Simulation summary

- NiAs-type CrTe: WC N(E) within ~0.2 eV of EF 0.493 states/eV per atom, ⟨vF⟩ 3.709 10⁵ m/s, DOS spin polarization near EF 57.35 %, maximum site-projected spin moment 3.772 μ_B [measured: ordered moment = 2.45 μB (NiAs type, for Cr)]
- SnSeTe, two-dimensional structure, in the WSeTe lattice: PET-OMat-S (machine-learned potential) (remark: without LO-TO splitting) highest Γ-point phonon frequency 169 cm^-1